Simulation summary

amorphous Ga-Zn oxide (Ga:Zn = 1:1), random atom, defect-free
functional: r2SCAN ΔSCF
remark: not checked against measurements; a learned potential made the glass
Zn 2p core-level binding energy shift relative to the Zn average in the defect-free film (minimum over 4 sites): -0.53 eV
Zn 2p core-level binding energy shift relative to the Zn average in the defect-free film (maximum over 4 sites): 0.32 eV
1σ of the Zn 2p CLS (N = 4 sites): 0.37 eV

monolayer of NbOCl2 isostructural with NbOI2, relaxed from a polar start
functional: PBEsol
remark: not checked against measurements
VBM energy with the top-side vacuum level set to zero: -5.929 eV
E_CBM w.r.t. the vacuum above the top surface: -5.158 eV

model native oxide of Cu: Cu2O(100), bridging OH coverage 5.6 per nm², reaction WCl5 → WCl4* + Cl* (with one of the surface's O pulled off it and onto the W, so that the unit has no bond to the surface), 1.43 nm² cell, gas at 10 Pa
functional: transition-state theory on r2SCAN+rVV10
remark: this method missed its lab check on sticking probabilities; a lower path may exist; a lower, reacted state exists; an electron probably moves on adsorption; includes a rearrangement of the surface; other bonds change too; the product can fall back, so it assumes a further step that takes 1 s
base-10 logarithm of the per-site net rate in s⁻¹ at 150 °C, assuming no competing reactions: 0.5
base-10 logarithm of the per-site net rate in s⁻¹ at 250 °C, assuming no competing reactions: 0.4
base-10 logarithm of the per-site net rate in s⁻¹ at 350 °C, assuming no competing reactions: 0.4
base-10 logarithm of the per-site net rate in s⁻¹ at 450 °C, assuming no competing reactions: 0.4

hydroxylated m-HfO2(-111) slab with 2.3 singly coordinated and 2.3 bridge-bonded OH groups per nm² of surface, surface Hf atom (bonded to 6 O, and to Cl of the adsorbate; 1.5 Å below the adsorbate-free surface's top heavy atom; one of 2 alike) beside reacted SiCl2 (split into ClSi (on Hf and O) and Cl (on Hf)), coverage 0.76 per nm²
functional: HSE06 ΔSCF on r2SCAN+rVV10 geometries
remark: its lab check passed, but had no case like this; its calibration, in a metal, may not carry over; other products may be lower; less sure for a transition metal in a compound
EB(Hf 4f7/2) (adsorbate-free surface E_vac = 0, calibrated to one experimental line): 21.40 eV

cubic Cu (space group Fm-3m), substitutional-interstitial Ru-O pair (Ru on the Cu site), 108-site supercell
functional: r2SCAN
remark: not checked against measurements
Eb of the most stable configuration found (Eb > 0 for attraction): 0.023 eV

aqueous [Ni(N2H4)(H2O)5]²⁺, octahedral, triplet, ligand bound by 1 amine N; ligand, in any protonation state: hydrazine
functional: ωB97M-V/SMD//B3LYP-D4 with no outer waters
Wiberg bond index between Ni and the amine N of the ligand: 0.23
Ni–Ow Wiberg bond index (min): 0.16
greatest Ni–Ow Wiberg index among the water ligands: 0.17

wurtzite Al0.67Sc0.33N:Si with 6.25% cation-site substitution and 2.08% of cation sites vacant for charge compensation, stress-free, one quasi-random Al28Sc16Si3N48 cell
functional: r2SCAN
remark: the same calculation in r2SCAN+rVV10 missed its lab check
high-frequency relative permittivity ε∞ perpendicular to c: 4.97
high-frequency dielectric constant parallel to the c axis: 5.19

In-Ga-Zn oxide (amorphous, 1:1:2 metal atomic ratio), 18 In atoms, defect-free, quenched sample 5
functional: r2SCAN with semicore states
remark: such values missed their lab check, which had only other elements; a learned potential made the glass
mean absolute ¹¹⁵In NQCC (C_Q) over all In nuclei: 244 MHz
mean abs(C_Q) of ¹¹⁵In (11 sites, In–O CN = 5): 261 MHz
mean abs(C_Q) of ¹¹⁵In (6 sites, In–O CN = 6): 233 MHz

gaseous Hf(O)H2, name: dihydridooxohafnium
functional: r2SCAN-D4//ωB97X-D3(BJ)
remark: not checked against measurements
vertical IP: 10.04 eV
adiabatic IE with rearrangement upon ionization: 7.41 eV
electron affinity at the fixed neutral geometry: 1.48 eV
adiabatic electron affinity (EA_a): 1.51 eV
vertical electron detachment energy of the anion: 1.63 eV

missing O atom near the interface of an Al2O3 film on Al0.25Ga0.75N(0001), 1.1 Å into the amorphous Al2O3 from interface 1, the Ga face, (0001), of Al0.25Ga0.75N against Al2O3, at a site bonded to 2 Al + 1 Ga
functional: HSE06
remark: one site in one model; a metastable level; a lower structure may be missing; this method missed its lab check
optical (vertical) defect level for charge +2 → +1, referenced to the valence band edge of Al0.25Ga0.75N: 3.92 eV
energy gained by relaxing the defect in charge state +1 from the geometry of charge state +2: 1.30 eV
optical (vertical) defect level for charge +1 → +2, referenced to the valence band edge of Al0.25Ga0.75N: 1.22 eV
energy gained by relaxing the defect in charge state +2 from the geometry of charge state +1: 1.40 eV
configuration coordinate displacement ΔQ for the +2/+1 transition: 4.7 amu^½ Å

solid Ga2(C10H22N2O2)(Me)4 (C10H22N2O2 has SMILES CC(C)(C)N([O-])CCN([O-])C(C)(C)C), molecular crystal, space group C2/c, 2 formula units per primitive cell
functional: rev-vdW-DF2
shortest Ga···C contact between neighbouring molecules: 3.77 Å

tetragonal CuAl2 (space group I4/mcm), point defect Pd_Cu, rich limits set by the pure elements or spontaneous vacancies, ignoring other compounds
functional: optB86b-vdW on r2SCAN geometries
remark: not checked against measurements
E_sol(Pd), Cu-rich, μ_Pd = E_bulk(Pd): -1.12 eV
E_sol(Pd), Al-rich, μ_Pd = E_bulk(Pd): -1.60 eV